Simulation summary

| compound | space group | system | functional | remark | 295 K resistivity of a square nanowire, 5 nm × 5 nm cross-section [μΩ cm] | 295 K resistivity of a square nanowire, 10 nm × 10 nm cross-section [μΩ cm] | 295 K resistivity of a square nanowire, 20 nm × 20 nm cross-section [μΩ cm] | 295 K resistivity of a square nanowire, 50 nm × 50 nm cross-section [μΩ cm] |
|---|---|---|---|---|---|---|---|---|
| LiPt7 | Fm-3m | averaged over orientations, single crystal with fully diffuse surfaces | PBEsol + a Boltzmann size-effect model | not checked against measurements; its bulk resistivity comes from a calculation that missed its lab check | 19.9 | 14.5 | 11.8 | 10.2 |